DFT results

Calculations on W$_{2}$TiMoSi$_{4}$ (Pmm2) with r2SCAN yield a density of states within about 0.4 eV of the Fermi energy of 0.462 states/eV per atom.

Calculations on a neutral Va$_\text{Pt}$ center (next to 3 Se and 3 Te) in Pt$_{3}$TeS$_{2}$Se$_{3}$ (P3m1) (supercell of 36 atoms) with r2SCAN yield a density of states within about 0.4 eV of the Fermi energy of 0.230 states/eV per atom.

With LDA, we obtain for CuMnTe2 (P-4m2) a density of states within about 0.4 eV of the Fermi energy of 0.452 states/eV per atom, a spin polarization near E$_{F}$ of 70.54 % and a largest local magnetic moment (spin contribution) of 4.395 Bohr magnetons.

Calculations on an Y$_\text{In}$ center (site 1 of 2) in indium monoantimonide-IV (Cmcm) (1/12 substitution) with r2SCAN (remark: doubtful: it includes the strain energy of another functional's geometry) yield a substitution energy E$_{sub}$ of -1.95 eV.

With HSE06+D3(BJ), we obtain for Sb$_{2}$Se$_{2}$Te (R3m) a calculated largest eigenvalue gap in the neighborhood of the Fermi level of 0.614 eV and a calculated energy gap between occupied and unoccupied states of 0.614 eV.

Calculations on HfZr$_{3}$S$_{6}$ (C2/m) with r2SCAN yield a cell length a of 6.263 Å, a unit-cell edge length b of 10.83 Å and a unit-cell edge length c of 6.328 Å.

Calculations on Cd$_{3}$Se$_{2}$Te(010) surface (Imm2) (d$_{slab}$ = 19.8 Å) with r2SCAN+SOC yield an electron affinity of 4.38 eV.

Calculations on a neutral O$_\text{i}$ center in Mo$_{2}$STe$_{3}$ (P3m1) (vs. pure elements, 36 atoms/cell) with r2SCAN+rVV10 yield an E$_{form}$ of 1.06 eV.

Calculations on GeSi$_{8}$C$_{3}$ (Pmm2) with LDA yield a density of states within about 0.4 eV of the Fermi energy of 0.105 states/eV per atom.

With LDA, we obtain for Y2ScAs2 (P4/mbm) a density of states within about 0.4 eV of the Fermi energy of 0.775 states/eV per atom.

With HSE06, we obtain for an Al$_\text{Si}$ center in Ca$_{5}$AuSi$_{2}$ (Fmmm) (1/8 substitution) a density of states within about 0.4 eV of the Fermi energy of 0.470 states/eV per atom.

With vdW-DF2, we obtain for a (110)-oriented film of AgIn$_{5}$ (thickness ≈ 9 Å, Cd substituted for the outermost In) an E$_{vac}$ − E$_{F}$ of 3.98 eV.

Calculations on NbMoCo$_{4}$(10$\bar{1}$0) surface (P$\bar{3}$m1) (d$_{slab}$ = 8.1 Å) with HSEsol (remark: doubtful: it includes the strain energy of another functional's geometry) yield a surface energy γ of 2.85 J/m^2.

With r2SCAN, we obtain for a Mo$_\text{Si}$ center in BaSiP$_{2}$O$_{8}$ (C2/m) (1/4 substitution) a cell length a of 7.999 Å, a unit-cell edge length b of 5.051 Å, a unit-cell edge length c of 7.715 Å, an average of the 6 shortest interatomic distances from the doping site of 1.997 Å and a change in cell volume per atom of 3.525 %.

With PBEsol, we obtain for Ag$_{3}$PtAlGa (Pm) a ΔE$_{f}$ of -0.26 eV per atom.

Calculations on MgCd$_{4}$S$_{5}$ (I$\bar{4}$m2) with HSE06 yield a calculated minimum direct band gap of 2.430 eV.

With r2SCAN, we obtain for the (001) surface of CsAgTeS3 (P21/c) (4.1 Å film) an electron affinity of 3.62 eV.

With HSE06, we obtain for Br substituting for O (4-fold site) in Zr3GeO8 (Fmm2) (1 in 16) a calculated largest eigenvalue gap in the neighborhood of the Fermi level of 3.278 eV, a calculated energy gap between occupied and unoccupied states of 1.469 eV, a total magnetization of the cell of 1 Bohr magnetons and a largest local magnetic moment (spin contribution) of 0.318 Bohr magnetons.

With PBEsol, we obtain for an Au$_\text{Pt}$ center in Mg$_{2}$PtPd (Cmmm) (1/8 substitution) a density of states within about 0.4 eV of the Fermi energy of 0.258 states/eV per atom.

With PBEsol, we obtain for Ag substituting for Ca in CaSO4 (I41/a) (1 in 8) a total magnetization of the cell of 0.999 Bohr magnetons and a largest local magnetic moment (spin contribution) of 0.324 Bohr magnetons.

With PBEsol, we obtain for Mg$_{3}$Y$_{3}$IrPt$_{2}$(10$\bar{1}$0) surface (P$\bar{6}$2m) (d$_{slab}$ = 12.6 Å) a surface energy γ of 1.28 J/m^2.

Calculations on a neutral Zn$_\text{Ga}$ center (site 3 of 3) in Ba$_{2}$ZnGa$_{4}$Ge$_{3}$ (P$\bar{4}$m2) (supercell of 30 atoms) with r2SCAN yield an average outward displacement of the defect's nearest neighbors of -0.031 Å and a largest host-atom relaxation distance of 0.072 Å.

With PET-MAD-S 1.6 (machine-learned potential), we obtain for Ga$_{2}$Al$_{2}$As$_{3}$Bi (Cm) an atomic volume of 25.0 Å3/atom.

Calculations on a neutral Va$_\text{In}$ center (site 3 of 3) in In$_{3}$Al$_{2}$P$_{4}$Sb (Cm) (supercell of 30 atoms) with PBEsol yield a calculated energy gap between occupied and unoccupied states of 0.000 eV.

With PBEsol, we obtain for Ca$_{2}$Cu$_{4}$SiGe(10$\bar{1}$0) surface (P$\bar{3}$m1) (d$_{slab}$ = 10.6 Å) a calculated band gap E$_{g}$ of 0.00 eV.

Calculations on CaPd4Bi2 (P42/mnm) with PBEsol yield a bulk elastic modulus of 102 GPa.

With HSE06+D3, we obtain for HgGaTeI (P3m1) an atomic volume of 34.0 Å3/atom.

With WC, we obtain for a neutral Va$_\text{Sn}$ center in SnGeSi$_{4}$N$_{8}$ (I$\bar{4}$) (supercell of 56 atoms) a total magnetization of the cell of 4 Bohr magnetons and a largest local magnetic moment (spin contribution) of 0.664 Bohr magnetons.

With rMS-RPBEl, we obtain for ScFeSi(100) surface (P4/nmm) (d$_{slab}$ = 11.7 Å) a density of states within about 0.2 eV of the Fermi energy of 0.745 states/eV per atom, a spin polarization near E$_{F}$ of -18.23 % and a largest local magnetic moment (spin contribution) of 1.735 Bohr magnetons.

With GAM, we obtain for RhPd$_{4}$(10$\bar{1}$1) surface (R$\bar{3}$m) (d$_{slab}$ = 9.4 Å) (remark: doubtful: it includes the strain energy of another functional's geometry) a surface energy γ of 1.39 J/m^2.

Calculations on FeCo4Pt5 (Pmmm) with HSE06 yield a net spin moment of 1.39 Bohr magnetons per atom.

With PBEsol, we obtain for the (10-10) surface of MgLaAu4Zn2 (R-3m) (5.1 Å film) a surface energy γ of 0.98 J/m^2.